Simulation summary

InAlPAs (R3m), at 3 GPa / PET-OMAD-S (machine-learned potential) / volume per atom: 23.1 Å³/atom
Lu$_2$Se$_3$ (P-3m1, no. 164) / HSE12 / volume per atom: 29.6 Å³/atom